Compound & Space group & observed & Theory & Remark & Enthalpy of formation [eV atom⁻¹] \\
\hline
HgMgZnS$_2$Se & #6 & - & vdW-DF3-opt1 & - & -0.80 \\
Sn$_3$Si$_6$C & #44 & - & AM05 & doubtful: it includes the strain energy of another functional's geometry & 0.37 \\
InSiO3 & P-31m & - & HSE06 hybrid DFT & - & -1.99 \\
Rh$_2$CdMg$_3$ & #65 & - & r2SCAN meta-GGA & - & -0.38 \\
TiSe & #62 & TiSe (phase not stated): formation enthalpy -222 kJ/mol, or -1.15 eV/atom (298.15 K, provisional value, uncertainty 42 kJ/mol, phase homogeneity range uncertain, calorimetry) & GGA-PBEsol & - & -1.21 \\
Ta3Nb2 & R-3m & - & DFT-LDA & - & -0.01 \\
MgMoPd$_6$ & #123 & - & r2SCAN meta-GGA & - & -0.30 \\
TiNb$_2$Ru$_2$N$_5$ & #156 & - & r²SCAN+SOC & - & -0.47 \\
BaSr$_2$CaSe$_4$ & #10 & - & DFT-LDA & doubtful: it includes the strain energy of another functional's geometry & -2.04 \\
GaAlAs$_2$ & #25 & - & GGA-PBEsol & - & -0.37 \\
NiAuCu$_2$ & #160 & - & AM05 & doubtful: it includes the strain energy of another functional's geometry & 0.15 \\
SrIrZnGa & #160 & - & PET-OMat-S (machine-learned potential) & - & -0.39 \\
Ba$_3$MgO & #221 & - & optB88-vdW & - & -1.18 \\
C$_3$H$_{12}$GaN & #160 & - & PBEsol+D3(BJ) & doubtful: it includes the strain energy of another functional's geometry & -0.15 \\
Ga$_2$STe$_2$ & #9 & - & GGA-PBEsol & - & -0.39 \\
Pt$_2$AgIn & #123 & - & DFT-LDA & - & -0.33 \\
Sc$_2$HfCu$_2$ & #164 & - & BLYP & - & -0.07 \\
ScIn2AlN4 & Amm2 & - & PET-OMat-S (machine-learned potential) & - & -0.70 \\
Sc$_2$SnSi$_3$O$_{11}$ & #1 & - & MS1 & doubtful: it includes the strain energy of another functional's geometry & -2.76 \\
CsAlSe$_2$ & #15 & - & PET-OMAD-S (machine-learned potential) & - & -1.17 \\
PbGe$_7$ & #156 & - & GGA-PBEsol & - & 0.12 \\
K$_3$Ag$_3$BiP & #160 & - & r2SCAN meta-GGA & - & -0.36 \\
Mg$_3$Ag$_2$Zn & #65 & - & GGA-PBEsol & - & -0.19 \\
MgSnF$_6$ & #148 & - & DFT-LDA & doubtful: it includes the strain energy of another functional's geometry & -3.09 \\